MgHgPbGeAs₄ in C2, monoclinic by MS2 (remark: doubtful: it includes the strain energy of another functional's geometry) → ΔE_mix vs. I4̄ MgHgPb₂As₄ and I4̄ MgHgGe₂As₄ 4.725 meV/atom
Mg₂Hg₂Pb₃GeAs₈ in C2, monoclinic by GAM → ΔE_mix vs. I4̄ MgHgPb₂As₄ and I4̄ MgHgGe₂As₄ 9.238 meV/atom